{"formula": "Al2O3 on As-terminated In0.5Ga0.5As(001)", "case": "As atom (bonded to 2 Ga at 2.40 to 2.50 Å and 2 In at 2.64 to 2.72 Å; 3.2 Å from the defect's centre; 4.0 Å into the In0.5Ga0.5As from the interface) at O on As's site with added H (charge +2; 3.0 Å into the In0.5Ga0.5As from the interface) in a stack", "xc": "HSE06 ΔSCF", "remark": "atoms' shifts narrowly missed their lab check; one small model of the interface; the alloy is an ordered stand-in", "As 3d XPS peak shift towards higher binding energy from the mean peak position inside defect-free In₀.₅Ga₀.₅As [eV]": 0.56}